Calculated properties

| Formula | System | Theory | Result |
|---|---|---|---|
| Si-for-Cu substitution at the Σ5 (310)[001] STGB of θ-CuAl₂ | site of lowest segregation energy, one solute atom per 0.91 nm² | r2SCAN | shortest Si-Cu distance from the solute 2.29 Å; shortest Si-Al distance from the solute 2.52 Å; net Bader charge of the Si solute -1.98 e; V_Vor(Si solute) 13.6 Å³ |
| Si solute at the Σ13 (320)/[001] symmetrical tilt grain boundary of fcc Cu | site of lowest segregation energy, one solute atom per 0.69 nm² | r2SCAN | shortest Si-Cu distance from the solute 2.25 Å; net Bader charge of the Si solute 0.21 e; V_Vor(Si solute) 10.9 Å³ |